DFT results

According to PBEsol, Mo₂NbSi₆ [C222, no. 21] ((001)-plane biaxial strain: +2%) has a lowest optical phonon frequency at Γ (imaginary shown as negative) of 173.6 cm^-1.

At the r2SCAN level, Rb₄OBr₂ [I4/mmm, no. 139] shows a lowest optical phonon frequency at Γ (imaginary shown as negative) of 27.60 cm^-1.

At the PBEsol level, Mg2Hg5S7 [R3m] shows a lowest optical phonon frequency at Γ (imaginary shown as negative) of 15.90 cm^-1.

According to PET-OMat-S (machine-learned potential), Ag₂MgSiTe₄ [I4̄, no. 82] has a lowest optical phonon frequency at Γ (imaginary shown as negative) of 28.67 cm^-1, a κ_l,avg (300 K) of 0.781 W/m·K, a κ_L (⊥ c, 300 K) of 0.791 W/m·K, a c-axis phonon thermal conductivity κ_ph at T = 300 K of 0.761 W/m·K and a mean κ_lat of the monoisotopic crystal at T = 300 K of 0.788 W/m·K.

At the HISS level, MgCa₃ [Pm3̄m, no. 221] shows a lowest optical phonon frequency at Γ (imaginary shown as negative) of 122.2 cm^-1.

According to SevenNet-l3i5+D3(BJ) (machine-learned potential), Hg₂Cd₃S₅ [R3m, no. 160] (-3% [0001] uniaxial strain, lateral dimensions fixed) has a lowest optical phonon frequency at Γ (imaginary shown as negative) of 16.43 cm^-1.

According to PBEsol, MgCdSSe [P3m1] (at 4 GPa) has a lowest optical phonon frequency at Γ (imaginary shown as negative) of 42.13 cm^-1, a κ_l,avg (300 K) of 4.258 W/m·K, a κ_L (⊥ c, 300 K) of 4.842 W/m·K, a c-axis phonon thermal conductivity κ_ph at T = 300 K of 3.091 W/m·K and a mean κ_lat of the monoisotopic crystal at T = 300 K of 4.322 W/m·K.

According to r2SCAN, Al₂AsP [R3m, no. 160] has a lowest optical phonon frequency at Γ (imaginary shown as negative) of 68.62 cm^-1, a κ_l,avg (300 K) of 52.28 W/m·K, a κ_L (⊥ c, 300 K) of 62.06 W/m·K and a mean κ_lat of the monoisotopic crystal at T = 300 K of 52.28 W/m·K.